DFT results

Q: What does r²SCAN give for CsPdCr2O8 (P-3)?
A: The electric field gradient V$_{zz}$ at Cs is 4.56 ×10²¹ V/m², the electric field gradient asymmetry η at the cesium nucleus is 0.04, the magnitude of C$_Q$(Cs) is 0.378 MHz, the highest-frequency Cs NQR line is 0.081 MHz, the electric field gradient V$_{zz}$ at Cr is 0.93 ×10²¹ V/m² and the electric field gradient asymmetry η at the chromium nucleus is 0.20.